r2SCAN ΔSCF on HSE06 geometries run on amorphous Al2O3 layer on a bixbyite-structured In2O3(001) substrate, O atom (bonded to 1 H at 0.97 Å and 2 Al at 1.83 to 1.90 Å; bonded to the added H; 1.7 Å into the amorphous Al2O3 from the interface) at W on In's site with added H (charge +4; at the interface) in a stack (remark: atoms' shifts narrowly missed their lab check; one small model of the interface; includes a wider rearrangement of the stack; includes this model's interface dipole) finished: core-level O 1s binding-energy shift (relative to the mean line inside the bixbyite In2O3 without the defect) = 3.91 eV